Simulation summary

| compound | case | method | remark | principal ²⁷Al hyperfine value (smallest in size) [MHz] | principal ²⁷Al hyperfine value (middle in size) [MHz] | principal ²⁷Al hyperfine value (largest in size) [MHz] |
|---|---|---|---|---|---|---|
| wurtzite AlN | complex formed by a B atom occupying an Al lattice site and a B atom occupying an Al lattice site (B_Al–B_Al), charge -1, spin 1/2, about C1 symmetry, nucleus: Al with 4 N at 1.90 to 1.96 Å, 3.06 Å from the atom with the most spin | HSE06 | this charge is never the stable one; the isotropic part lacks core polarization | 28.0 | 28.6 | 33.5 |